{"compound": "Ni4Ge3Si", "space_group": "P21/m", "system": "(210) surface, no spin", "method": "r²SCAN+rVV10", "surface energy [J/m2]": 1.82}
{"compound": "tetragonal intermetallic VW4(103) slab", "space_group": "I4/mmm", "method": "r²SCAN", "surface energy [J/m2]": 3.77}
{"compound": "rhombohedral CdZn3SeS3(10-14) slab", "space_group": "R3m", "method": "r²SCAN", "surface energy [J/m2]": 0.67}
{"compound": "orthorhombic yttrium germanide Y2Ge5(013) slab", "space_group": "Pmmn", "method": "r²SCAN", "surface energy [J/m2]": 0.92}
{"compound": "orthorhombic potassium calcium bismuth fluoride KCaBiF6(111) slab", "space_group": "Cmcm", "method": "r²SCAN", "surface energy [J/m2]": 0.36}
{"compound": "tetragonal copper mercury aluminum telluride CuHg2AlTe4(102) slab", "space_group": "I-4", "method": "r²SCAN+rVV10", "surface energy [J/m2]": 0.40}
{"compound": "tetragonal zirconium nickel phosphide ZrNi3P3(105) slab", "space_group": "I4/mmm", "system": "without spin polarization", "method": "r²SCAN", "surface energy [J/m2]": 1.11}
{"compound": "monoclinic tantalum niobium oxide TaNbO5(11-1) slab", "space_group": "Cc", "method": "r²SCAN+rVV10", "surface energy [J/m2]": 1.32}
{"compound": "Al5Si18C20PN4", "space_group": "Pm", "system": "(010) surface", "method": "r²SCAN", "surface energy [J/m2]": 2.95}
{"compound": "LaCeLuPN5", "space_group": "Fmmm", "system": "(101) surface", "method": "r²SCAN", "surface energy [J/m2]": 1.54}
{"compound": "monazite-type BiPO4(010) slab", "space_group": "P2_1/c", "method": "r²SCAN", "surface energy [J/m2]": 0.50}
{"compound": "orthorhombic intermetallic Pd8Au7In3(221) slab", "space_group": "Cmmm", "method": "r²SCAN+rVV10", "surface energy [J/m2]": 1.60}
{"compound": "triclinic beryllium aluminum oxide Be3Al4O9(011) slab", "space_group": "P-1", "method": "r²SCAN", "surface energy [J/m2]": 1.64}
{"compound": "tetragonal Zn4PS2Br(100) slab", "space_group": "I-4", "method": "r²SCAN", "surface energy [J/m2]": 0.81}
{"compound": "rhombohedral LaAlO3(10-14) slab", "method": "r²SCAN", "surface energy [J/m2]": 1.50}
{"compound": "triclinic indium gallium iridium oxide In8Ga23IrO48(11-1) slab", "space_group": "P1", "method": "r²SCAN", "surface energy [J/m2]": 0.66}
{"compound": "cubic tungsten iridium zinc carbide W3Ir2ZnC(110) slab", "space_group": "Fd-3m", "method": "PBEsol", "surface energy [J/m2]": 2.66}
{"compound": "cubic lithium scandium nickel germanide LiScNiGe(210) slab", "space_group": "F-43m", "system": "without spin polarization", "method": "r²SCAN+rVV10", "surface energy [J/m2]": 1.64}
{"compound": "hexagonal tungsten osmium nitride W2OsN(20-21) slab", "space_group": "P6_3/mmc", "method": "r²SCAN", "surface energy [J/m2]": 3.15}
{"compound": "trigonal BSCl(01-11) slab", "space_group": "P3m1", "method": "r²SCAN+rVV10", "remark": "may be polar", "surface energy [J/m2]": 0.46}
{"compound": "tetragonal ZrTaRu2SbTe(001) slab", "space_group": "P-4m2", "method": "r²SCAN", "remark": "may be polar", "surface energy [J/m2]": 1.88}
{"compound": "orthorhombic BiCu2SbS4(105) slab", "space_group": "Pmn2_1", "method": "r²SCAN+D4", "surface energy [J/m2]": 0.47}
{"compound": "rhombohedral intermetallic Pt2CuSn4(10-14) slab", "space_group": "R-3m", "method": "r²SCAN", "surface energy [J/m2]": 0.81}
{"compound": "hexagonal Zr3W2Si3C(11-20) slab", "space_group": "P6_3/mcm", "method": "r²SCAN", "surface energy [J/m2]": 2.14}
{"compound": "TiVO4(OH)", "space_group": "P21/c", "system": "(011) surface", "method": "r²SCAN+U", "surface energy [J/m2]": 0.58}
{"compound": "hexagonal Zr3Ru3SiP2(21-31) slab", "space_group": "P-62m", "method": "r²SCAN", "surface energy [J/m2]": 2.13}
{"compound": "triclinic Li3CuGa2Al2Ge8N16(21-1) slab", "space_group": "P1", "method": "r²SCAN", "surface energy [J/m2]": 1.97}
{"compound": "ZrIn26", "space_group": "I4/mmm", "system": "(103) surface", "method": "PBEsol", "surface energy [J/m2]": 0.49}
{"compound": "tetragonal zirconium silicide Zr2Si(312) slab", "space_group": "I4/mcm", "method": "r²SCAN", "surface energy [J/m2]": 2.13}
{"compound": "rhombohedral NiAl2GeO6(11-26) slab", "space_group": "R3", "method": "r²SCAN+U", "surface energy [J/m2]": 1.82}
{"compound": "monoclinic Co2OsGe4Te2(011) slab", "space_group": "P2_1/c", "system": "without spin polarization", "method": "r²SCAN", "surface energy [J/m2]": 1.03}
{"compound": "monoclinic cesium calcium tin iodide Cs2CaSnI6(100) slab", "space_group": "P2_1/c", "method": "r²SCAN+rVV10", "surface energy [J/m2]": 0.20}